Simulation summary

Crystal  Case  Functional  Remark  Isotropic component of the ¹⁷O hyperfine tensor [MHz]  Smallest-magnitude principal value of the ¹⁷O hyperfine tensor [MHz]  ¹⁷O hyperfine principal value (intermediate in magnitude) [MHz]  Principal ¹⁷O hyperfine coupling constant of largest magnitude [MHz]
amorphous 4:2:3 indium-gallium-zinc oxide  O atom (neighbours Ga at 1.82 Å (which has 2 O), Zn at 1.97 Å (4 O), In at 2.10 Å (5 O); 2.95 Å from the defect) at an O vacancy holding one H (charge 0; as H on metal; the missing O was bonded to 1 In, 1 Ga and 1 Zn; nearest metals Ga at 2.1 Å, Zn at 2.2 Å, In at 2.5 Å, Zn at 3.0 Å and Zn at 3.5 Å)  r2SCAN  not checked against measurements; a learned potential made the glass; it may ionize in a larger cell; this form is never the stable one in HSE06  -59.6  -45.3  -46.3  -87.3
amorphous 2:1:1 indium-gallium-zinc oxide  O atom (neighbours Zn at 1.98 Å (which has 5 O), In at 2.07 Å (6 O), In at 2.08 Å (4 O); 2.6 Å from the defect) at an O vacancy with one H 3.4 Å away (charge 0; as H on metal; the missing O was bonded to 3 In and 1 Zn; the metals nearest to the vacant site are Ga at 1.7 Å, In at 1.8 Å, In at 2.3 Å, Zn at 2.9 Å and In at 3.6 Å)  HSE06 on r2SCAN geometries  not checked against measurements; a learned potential made the glass; this form is never the stable one in HSE06  -50.7  -38.1  -38.6  -75.4
amorphous InGaZnO4 (a-InGaZnO4)  O atom (neighbours Ga at 2.01 Å (which has 5 O), Ga at 2.02 Å (6 O), In at 2.15 Å (6 O), Zn at 2.18 Å (4 O); 2.83 Å from the defect) at an O vacancy holding one H (charge 0; as H on metal; the missing O was bonded to 1 In, 1 Ga and 1 Zn; nearest metals Ga at 1.9 Å, Zn at 1.9 Å, In at 2.5 Å, Ga at 2.6 Å and In at 2.9 Å)  r2SCAN  not checked against measurements; a learned potential made the glass; it may ionize in a larger cell; this form is never the stable one in HSE06  -61.4  -51.3  -51.3  -81.6
amorphous Ga-Zn oxide (Ga:Zn = 5:1)  O atom (neighbours Ga at 1.87 Å (which has 4 O), Ga at 1.89 Å (5 O), Ga at 2.07 Å (5 O); 4.46 Å from the defect) at an O vacancy holding one H (charge 0; as H on metal; the missing O was bonded to 3 Ga; nearest metals Ga at 1.5 Å, Ga at 2.9 Å, Ga at 3.1 Å, Ga at 3.2 Å and Ga at 3.3 Å)  r2SCAN  not checked against measurements; a learned potential made the glass; this form is never the stable one in HSE06  -77.0  -64.0  -64.0  -104